DFT results

crystal  symmetry  functional  result
Ag₃RhCa₄  R-3m  PET-MAD-S 1.6 (machine-learned potential)  bulk modulus 49 GPa
SnAuCu₂  P4/mmm  MACE-MPA-0 (machine-learned potential)  volume 16.2 Å³ per atom
GeH2I2  C2/m  r2SCAN+rVV10  density 3.920 g/cm³; mean distance to the nearest neighbour 2.097 Å; lattice constant a 7.319 Å; lattice constant b 4.225 Å; lattice constant c 9.317 Å; β of the conventional cell 105.0 °
SnMo₄V  Cmmm  TASK  calculated band gap 0.00 eV